Simulation summary

r2SCAN with HSE06 band edges run on cubic zinc(II) selenide, Ge at the Se position (Ge_Se) (remark: may be too deep; such peaks were too low in GaN) finished: emission peak energy for radiative electron capture in charge state +1 = 1.09 eV
r2SCAN with HSE06 band edges run on baddeleyite-type hafnium dioxide, Cr at the Hf position (Cr_Hf) (remark: such peaks were too low in GaN; this method missed its lab check on levels) finished: emission peak energy for radiative electron capture in charge state 0 = 2.82 eV
r2SCAN with HSE06 band edges run on yttrium aluminum garnet (Y3Al5O12), interstitial N atom (N_i) (remark: a lower state may be missing; such peaks were too low in GaN) finished: emission peak energy for radiative hole capture in charge state -1 = 2.07 eV